PdAuNiSn2 (space group P3m1), +0.5% biaxial strain in the (10-10) plane / r2SCAN meta-GGA / lattice constant c 5.522 angstrom / density ρ 10.82 g/cm^3 / mean distance to the closest neighbouring atom 2.654 angstrom / distance from gold to the closest atom in its first coordination shell 2.672 angstrom / maximum distance from Au to its first-shell neighbors 3.288 angstrom / out-of-plane strain ε<sub>⊥</sub> for the (10-10) orientation -0.679 %
Fe6ZnGe (space group P4/mmm) / r2SCAN meta-GGA / magnetic moment per atom 1.84 μ_B/atom
HfAlS (space group P4/nmm, tetragonal) / rev-vdW-DF2 / cell volume per atom 17.8 A^3/atom
InGeSb (space group R-3m, rhombohedral) / PET-OMAD-S (machine-learned potential) / isotropic shear modulus μ (Hill approximation) 17.89 GPa / VRH-averaged elastic modulus E 47.05 GPa / elastic modulus C<sub>11</sub> 62.87 GPa / elastic modulus C<sub>12</sub> 32.05 GPa / elastic modulus C<sub>13</sub> 27.23 GPa / elastic modulus C<sub>33</sub> 84.65 GPa
NaScTe<sub>2</sub> (space group P-3m1, trigonal) / DFT-LDA (remark: without LO-TO splitting) / maximum zone-center phonon frequency (no LO-TO splitting) 262 1/cm
HfZrSn2Te8 (space group I-4m2) / r2SCAN meta-GGA / cell volume per atom 35.2 A^3/atom
Al<sub>7</sub>P<sub>2</sub>As<sub>3</sub>Sb<sub>2</sub> (space group R3m, rhombohedral), +3% (10-10) biaxial strain / DFT (PBEsol) / cell volume per atom 24.8 A^3/atom
Au<sub>3</sub>Cu<sub>2</sub> (space group Immm, orthorhombic) / DFT (PBEsol) / DOS near E<sub>F</sub> (about ±0.2 eV) 0.279 states/eV per atom
Cs<sub>2</sub>K<sub>2</sub>OAt<sub>2</sub> (space group I4/mmm, tetragonal) / r2SCAN+D3(BJ) (remark: without LO-TO splitting) / maximum zone-center phonon frequency (no LO-TO splitting) 266 1/cm
CaBiS<sub>2</sub>Br (space group C2/m, monoclinic) / r2SCAN+rVV10 / formation energy from the elements -1.52 eV atom⁻¹
LaPdBi2 (space group P4/nmm) / DFT (PBEsol) (remark: without LO-TO splitting) / maximum zone-center phonon frequency (no LO-TO splitting) 139 1/cm
Nb<sub>2</sub>VW (space group Fm-3m, cubic) / DFT (PBEsol) / lowest ω<sub>opt</sub>(Γ) (< 0 if imaginary) 180.5 1/cm
RbVCl<sub>6</sub> (space group R-3, rhombohedral) / DFT (PBEsol) (remark: doubtful) / low-frequency dielectric constant 15.0
BaSrIn<sub>2</sub>O<sub>6</sub> (space group Fm-3m, cubic) / DFT-LDA (remark: doubtful: the cell and its end members may not have kept one structure) / E<sub>mix</sub> (ref. BaInO<sub>3</sub> and SrInO<sub>3</sub>, both Pm-3m) 3.161 meV/atom
CaZn<sub>2</sub>GaAl (space group Imm2, orthorhombic), using the LaZn<sub>2</sub>GaAl cell parameters / DFT (PBEsol) / dimensionless electron–phonon coupling λ<sub>el</sub>-ph 0.376 / mean free path l<sub>e</sub> of conduction electrons at 300 K 11.27 nm
Y6MoO12 (space group R-3), +3% uniaxial strain along [11-20] / r2SCAN meta-GGA / cell volume per atom 13.6 A^3/atom
Li2Ca2SbBi (space group P-6m2) / SG4 / elastic modulus C<sub>44</sub> 33.32 GPa / polycrystalline Poisson's ratio ν (Hill average) 0.178 / longitudinal wave velocity of the polycrystalline aggregate 4.011 km s⁻¹ / transverse sound velocity v<sub>t</sub> of the polycrystalline aggregate 2.511 km s⁻¹ / elastic Debye temperature θ<sub>D</sub> 283.4 K
In<sub>5</sub>AlP<sub>6</sub> (space group R3, rhombohedral) / SevenNet-0 (machine-learned potential) / isotropic shear modulus μ (Hill approximation) 28.16 GPa / VRH-averaged elastic modulus E 72.72 GPa / elastic modulus C<sub>11</sub> 97.72 GPa / elastic modulus C<sub>12</sub> 41.09 GPa / elastic modulus C<sub>13</sub> 36.96 GPa / elastic modulus C<sub>33</sub> 97.09 GPa
In<sub>2</sub>AlSb<sub>3</sub> (space group P3m1, trigonal) / HSE06 hybrid DFT / theoretical E<sub>g</sub>^dir 0.790 eV
Cu<sub>6</sub>Al<sub>2</sub>B (space group Fm-3m, cubic) / HSEsol+SOC / DOS near E<sub>F</sub> (about ±0.2 eV) 0.186 states/eV per atom
BaNiZn (space group P-6m2, hexagonal) / DFT (PBEsol) / DOS near E<sub>F</sub> (about ±0.2 eV) 0.503 states/eV per atom / average electron speed at the Fermi level 4.419 10⁵ m/s / isotropic shear modulus μ (Hill approximation) 17.66 GPa / VRH-averaged elastic modulus E 47.23 GPa / elastic modulus C<sub>11</sub> 75.62 GPa / elastic modulus C<sub>12</sub> 49.16 GPa
Sr<sub>2</sub>SeI<sub>2</sub> (space group P-3m1, trigonal) / r2SCAN+D4 / m<sub>h</sub>* (harmonic average over directions) 0.777 m0
In2Al2AsSb3 (space group P-4m2), on the lattice of In2Al2PSb3 / r2SCAN meta-GGA / mean distance to the closest neighbouring atom 2.651 angstrom / mean As-site bond distance (CN = 4) 2.646 angstrom
In5As4Sb (space group R3m) / DFT (PBEsol) / cell volume per atom 29.4 A^3/atom